{"formula": "perovskite SrFeO3", "case": "sulfur replacing oxygen, 1 in 24", "xc": "PBEsol+DMFT", "maximum long-time d-shell magnetic moment in the paramagnetic phase [Bohr magnetons]": 3.761, "maximum short-time (τ = 0) d-shell moment [Bohr magnetons]": 3.920}
{"formula": "N1 O2 Tl1", "sg": "P3121, trigonal", "case": "(10-10) face, 15.9 Å film", "xc": "HSE12s", "remark": "doubtful: the cells may differ in a second way, such as a distortion that only some of them made, so their differences needn't come from the stated change", "theoretical lowest direct band-gap energy E_dir [eV]": 3.516}
{"formula": "Au1 Sn4", "case": "film, in (010) orientation,, about 12 Å thick, with Ge for the outermost Sn", "xc": "HSE06", "remark": "doubtful", "electronic density of states near the Fermi level (within about 0.2 eV) [states/eV per atom]": 0.410}
{"formula": "Ru5 Sc1 V4", "sg": "P4/mmm, tetragonal", "case": "(110) face, 8.5 Å film", "xc": "HSE06", "remark": "doubtful: it includes the strain energy of another functional's geometry", "surface energy σ [J m-2]": 2.26}
{"formula": "O4 P1 Tl3", "sg": "P63, hexagonal", "case": "germanium replacing phosphorus, 1 in 4", "xc": "PET-OMat-S (machine-learned potential)", "substitutional energy [eV]": 4.06}
{"formula": "Cs4 O5 Sb2", "sg": "Cm, monoclinic", "xc": "PBEsol", "remark": "doubtful", "electron band mass [m₀]": 1.21}
{"formula": "CaPS3", "sg": "R-3", "case": "neutral P-on-S antisite, 40-atom cell", "xc": "rVV10", "M_tot per cell [Bohr magnetons]": 1, "largest atomic spin magnetic moment [Bohr magnetons]": 0.338}
{"formula": "Ga1 I4 Na3", "sg": "I4/mmm, tetragonal", "xc": "BEEF-vdW", "theoretical bandgap [eV]": 2.35}